DFT results

At the ωB97X-D3(BJ) level, the post-reaction complex of the ligand exchange IrCl(CO)<sub>3</sub> + BH<sub>3</sub> → IrH(CO)<sub>3</sub> + BH<sub>2</sub>Cl in the gas phase (S = 0) shows a Ir-Cl distance (bond that the reaction breaks) of 3.56 Å, a Ir-Cl Mayer bond order (bond that the reaction breaks) of 0.00, a B-H distance (bond that the reaction breaks) of 1.34 Å, a B-H Mayer bond order (bond that the reaction breaks) of 0.55, a Ir-H distance (bond that the reaction forms) of 1.82 Å and a Ir-H Mayer bond order (bond that the reaction forms) of 0.38.
At the ωB97X-D3(BJ) level, the transition state of the gas-phase abstraction IrCl3 + SiH3 → IrCl2 + SiH3Cl (quartet path) shows a Ir-Cl distance (breaking bond) of 2.42 Å, a Ir-Cl Mayer bond order (breaking bond) of 0.50, a Si-Cl distance (forming bond) of 2.31 Å and a Si-Cl Mayer bond order (forming bond) of 0.71.
At the ωB97X-D3(BJ) level, the gas-phase protolysis Ir(CH2CHCH2)(CO)3 + HCl → IrCl(CO)3 + CH3CHCH2 shows a Ir-Cl distance (new bond in the first product) of 2.33 Å, a Ir-Cl Mayer bond order (new bond in the first product) of 0.75, a Hirshfeld charge on the Ir in the first product of 0.00 e, a H-C distance (new bond in the second product) of 1.10 Å and a H-C Mayer bond order (new bond in the second product) of 0.96.
At the ωB97X-D3(BJ) level, the reactant complex of the gas-phase ligand exchange IrCl(CO)3 + AlH3 → IrH(CO)3 + AlH2Cl (singlet) shows a Ir-Cl distance (bond that the reaction breaks) of 2.31 Å, a Ir-Cl Mayer bond order (bond that the reaction breaks) of 0.79, a Al-H distance (bond that the reaction breaks) of 1.60 Å, a Al-H Mayer bond order (bond that the reaction breaks) of 0.93, a Ir-H distance (bond that the reaction forms) of 3.24 Å and a Ir-H Mayer bond order (bond that the reaction forms) of 0.00.
According to ωB97X-D3(BJ), gaseous IrCl (name: iridium monochloride) has a Ir-Cl distance of 2.179 Å.
According to ωB97X-D3(BJ), the gas-phase ligand exchange IrCl3 + BH3 → IrHCl2 + BH2Cl has a Ir-Cl distance (reacting bond in the first reactant) of 2.18 Å, a Ir-Cl Mayer bond order (reacting bond in the first reactant) of 1.14, a Hirshfeld charge on the Ir in the first reactant of 0.28 e, a B-H distance (reacting bond in the second reactant) of 1.20 Å, a B-H Mayer bond order (reacting bond in the second reactant) of 0.98 and a Hirshfeld charge on the B in the second reactant of 0.18 e.
At the ωB97X-D3(BJ) level, gaseous IrClBr2⁺ (quartet, cation of: dibromochloroiridium) (remark: a ground state's spin is unsure) shows a Ir-Cl distance of 2.150 Å, a shortest Ir-Br distance (center to ligand) of 2.238 Å, a longest Ir-Br distance (center to ligand) of 2.272 Å, a Br-Ir-Br angle of 105 degrees, a smallest Br-Ir-Cl angle of 108 degrees and a largest Br-Ir-Cl angle of 147 degrees.
According to ωB97X-D3(BJ), the gas-phase ligand exchange IrCp(CO)2 + AlCl3 → IrCl(CO)2 + AlCpCl2 has a Ir-Cl distance (new bond in the first product) of 2.23 Å, a Ir-Cl Mayer bond order (new bond in the first product) of 0.98, a Hirshfeld charge on the Ir in the first product of 0.11 e, a Al-C distance (new bond in the second product) of 2.19 Å, a Al-C Mayer bond order (new bond in the second product) of 2.18 and a Hirshfeld charge on the Al in the second product of 0.46 e.
At the ωB97X-D3(BJ) level, the gas-phase insertion IrCl(CO)3 + SiH2 → Ir(SiH2Cl)(CO)3 shows a Ir-Cl distance (broken bond, in the product) of 3.65 Å, a Ir-Cl Mayer bond order (broken bond, in the product) of 0.02, a Ir-Si distance (new bond in the product) of 2.42 Å, a Ir-Si Mayer bond order (new bond in the product) of 0.73, a Si-Cl distance (new bond in the product) of 2.08 Å and a Si-Cl Mayer bond order (new bond in the product) of 1.08.
At the ωB97X-D3(BJ) level, the product complex of the gas-phase protolysis IrCl3 + HI → IrCl2I + HCl (triplet) shows a Ir-Cl distance (bond that the reaction breaks) of 2.44 Å, a Ir-Cl Mayer bond order (bond that the reaction breaks) of 0.43, a H-I distance (bond that the reaction breaks) of 5.10 Å, a H-I Mayer bond order (bond that the reaction breaks) of 0.00, a Ir-I distance (bond that the reaction forms) of 2.46 Å and a Ir-I Mayer bond order (bond that the reaction forms) of 1.32.
According to ωB97X-D3(BJ), the insertion channel of the gas-phase SiH₂ + IrCl₃ reaction leading to Ir(SiH₂Cl)Cl₂ has a Ir-Cl distance (broken bond, in the product) of 3.55 Å, a Ir-Cl Mayer bond order (broken bond, in the product) of 0.04, a Ir-Si distance (new bond in the product) of 2.32 Å, a Ir-Si Mayer bond order (new bond in the product) of 1.01, a Si-Cl distance (new bond in the product) of 2.05 Å and a Si-Cl Mayer bond order (new bond in the product) of 1.16.
At the ωB97X-D3(BJ) level, gaseous IrCl(CO) (name: carbonylchloroiridium) shows a Ir-Cl distance of 2.283 Å, a Ir-C distance of 1.874 Å and a C-Ir-Cl angle of 180 degrees.